DFT results

At the r²SCAN level, a Be atom occupying a Nb lattice site (Be_Nb) in B-Nb2O5 (#15) (remark: this charge state isn't settled) shows a d_min(Be–O), q = +3 of 1.58 Å, a Be dopant offset from the lattice site at q = +3 of 1.63 Å, a d_min(Be–O), q = +2 of 1.53 Å, a Be dopant offset from the lattice site at q = +2 of 1.29 Å, a d_min(Be–O), q = +1 of 1.56 Å and a Be dopant offset from the lattice site at q = +1 of 0.97 Å.